MgVF₆ (C2/m, No. 12) (+2% biaxial strain in (100), no Poisson relaxation) was studied in r2SCAN, where its total magnetic moment per atom equals 0.1 μB/atom.
InGa₃N₂As₂ (R3m, No. 160) (under an applied pressure of 8 GPa) was studied in r2SCAN (remark: doubtful: the cell's symmetry or starting geometry may have kept it from a lower structure), where its cell volume per atom equals 17 Å³/atom.
RbAu₂PSe₄ (I222, No. 23) (+2.25% isotropic strain within the (001) plane) was studied in PBEsol, where its cell volume per atom equals 29 Å³/atom.
Ba₅SrLa₂In₈ (I4/mmm, No. 139) was studied in r2SCAN, where its cell volume per atom equals 36 Å³/atom.
Within SevenNet-0 (machine-learned potential), AgMnSi (P4/nmm, No. 129) is found to have a softest optical mode frequency at q = 0 (negative if unstable) of 57.74 cm⁻¹.
C₂H₄As₄ (Cc, No. 9) was studied in LDA (remark: doubtful), where its hole eff. mass (directional harmonic avg.) equals 1.248 m0.
Within PBEsol, Ag₈CuIn₃ (P3m1, No. 156) is found to have a D(E) averaged from about 0.4 eV below to about 0.4 eV above E_F of 0.297 states/eV per atom.
Within MACE-MPA-0 (machine-learned potential), CaAl2Bi2 (P63/mmc) is found to have a cell volume per atom of 31 Å³/atom.
Within PBEsol, Mn₁₆SnGe (C2/m, No. 12) (ε_[010] = +1.2%, uniaxial) is found to have an energy relative to the unstrained structure of 1.269 meV per atom and a uniaxial stress (+ tensile, − compressive) of 3.071 GPa.
Within HSE06, FePS4 (C2/m) is found to have a total magnetic moment per atom of 0.2 μB/atom.
PbSnSeTe (Amm2) was studied in HISS, where its calculated band gap E_g equals 0.4 eV.
Within PBEsol+DMFT, CoSn₈ (P6̄2m, No. 189) is found to have a largest lasting magnetic moment of any d shell in the paramagnetic regime of 0.156 μB, a maximum instantaneous local moment of a d shell of 1.385 μB and a quasi-particle mass in units of the bare band mass of 1.105.
VTe₂ (P6̄m2, No. 187) (ferromagnetic configuration) was studied in optPBE-vdW, where its calculated band gap E_g equals 0.0 eV.
sodalite-type Sr₄Al₆O₁₂Te was studied in HSE06, where its heat of formation equals -3.1 eV per atom.
Within PBEsol, Mg₂FeO₄ (Cmmm, No. 65) (magnetic configuration: parallel) is found to have a D(E) averaged from about 0.4 eV below to about 0.4 eV above E_F of 0.455 states/eV per atom, a DOS spin polarization near E_F of -99.92 % and a maximum site-projected spin moment of 1.753 μB.
Within HSE06+D3, C₆H₉NO₄S (P2₁/c, No. 14) (under an applied pressure of 2 GPa) is found to have a calculated band gap E_g of 4.8 eV.